Simulation summary

r²SCAN+rVV10 run on clean (0001) surface of ruthenium, surface Ru atom (bonded to H and 9 Ru; level with the adsorbate-free surface's top heavy atom) beside intact adsorbed SiHMe3, coverage 0.99 per nm² (remark: at best metastable, as a reacted form is lower) finished: bond length d(Ru-H) = 2.02 angstrom, smallest bonded Ru–Ru distance = 2.60 angstrom, d_max(Ru–Ru) = 2.73 angstrom